Simulation summary

DFT-r2SCAN run on Ho5In4Pd2 (space group Pbam) finished: ρ × λ (worst axis) = 43.8 ×10⁻¹⁶ Ω m²
DFT-r2SCAN run on HfMgMoO6 (space group P4_2nm) finished: rigidity modulus = 88.6 GPa, elastic modulus = 228 GPa, Poisson's ratio = 0.28, mass density = 6.35 g cm⁻³, bulk modulus B = 174 GPa, universal elastic anisotropy index = 1.4